compound	space group	functional	result
rubidium copper bromide (Rb2CuBr3)	Pnma, no. 62	r2SCAN+rVV10	conduction-band density-of-states effective mass 0.36 mₑ; effective DOS N_c (T = 300 K) 5.4e+18 cm^-3; spacing of the two lowest CBs 0.68 eV; hole mass 6.3 mₑ; m*_DOS,h 10 mₑ; effective density of states in the valence band at 300 K 7.9e+20 cm^-3
CmIrO4	P21/c, no. 14	r2SCAN	per-atom electron population of the occupied O(2p) states 4.8; barycentre of the filled part of the O 2p band referenced to the Fermi energy -3.97 eV